Simulation summary

According to PBE0, CsBiF6 (R-3) has a computed band gap of 6.69 eV.
At the r²SCAN+D4 level, boron oxyfluoride (Pmn2<sub>1</sub>) shows an exfoliation energy of 12.8 meV/Å².
At the HSE level, O2-type LCO shows a computed band gap of 4.25 eV.
At the GGA-PBE level, Ta<sub>3</sub>CoB<sub>4</sub> (Immm) shows a volume of 11.2 Å³/atom.
According to DD-r²SCANH with spin-orbit coupling, K<sub>2</sub>Li<sub>4</sub>Te<sub>3</sub> (I4/mmm) has a computed band gap of 4.08 eV.
According to r²SCAN, LaFe<sub>3</sub>Ni<sub>2</sub> (P6/mmm) has a volume of 15.3 Å³/atom.
At the HSEsol level, Cs<sub>3</sub>Sb<sub>7</sub> (Cm) shows a volume of 46.4 Å³/atom.
At the r²SCAN level, PaScBa2O6 (No. 225) shows a density of 6.85 g/cm³, an energy above competing phases of -64 meV/atom and a cohesive energy of 6.78 eV/atom.
At the r²SCAN+rVV10 level, PbSbO2I (Cmcm) shows a formation energy of -1.26 eV/atom.
At the r²SCAN level, CsLiZnS<sub>2</sub> (I-4m2) shows an electronic permittivity by r2SCAN of 4.29.
According to r²SCAN+U, cobalt(II) pyrophosphate (C2/m) has a magnetic moment of 0.00 μB/atom.
At the r²SCAN+rVV10 level, RbKAuSb (Pmmn) shows a magnetic moment of 0.00 μB/atom.
At the r²SCAN+rVV10 level, Cs2PdPb5 (Cmcm) shows a density of 7.07 g/cm³, an energy above competing phases of 48 meV/atom, a cohesive energy of 2.96 eV/atom and a states at Fermi level of 0.38 per eV per atom.
According to r²SCAN, Fe<sub>6</sub>GeSi (P4/mmm) has a largest atomic moment of 2.71 μB, a magnetisation of 1.78 T, a size of the spin polarisation at Fermi level of 36 % and a lead of parallel spins over the best other order of 49 meV per magnetic atom.
At the r²SCAN level, K<sub>2</sub>Ga<sub>3</sub> (I4/mmm) shows a density of 3.50 g/cm³, an energy above competing phases of -22 meV/atom and a cohesive energy of 2.27 eV/atom.
At the r²SCAN+rVV10 level, Ho<sub>2</sub>SeS<sub>2</sub> (C2) shows a formation energy of -2.31 eV/atom.
According to r²SCAN, NbMoB (Cmcm) has a volume of 12.9 Å³/atom.
According to vdW-DF-cx, TlSbO<sub>2</sub> (C2/c) has a magnetic moment of 0.00 μB/atom.
At the HSE level, NaZrAsSe (R3m) shows a magnetic moment of 0.00 μB/atom.
At the HSE level, Na<sub>2</sub>PdS<sub>2</sub> (Cmc2<sub>1</sub>) shows a computed least direct gap of 2.58 eV.
At the r²SCAN level, SrCd<sub>2</sub> (P6/mmm) shows a formation energy of -0.36 eV/atom.
At the r²SCAN level, NaMn<sub>2</sub>SbTe (I4mm) shows a largest altermagnetic splitting of 0.44 eV, a mean altermagnetic splitting of 0.200 eV and a lead of the best altermagnetic order over the best other of 3.2 meV per magnetic atom.
According to r²SCAN+U, Nd2FeAlO6 (P21/m) has a formation energy of -3.21 eV/atom.
At the r²SCAN level, Th<sub>3</sub>MgRh<sub>2</sub>Pb<sub>3</sub> (P6<sub>3</sub>mc) shows a formation energy of -0.60 eV/atom.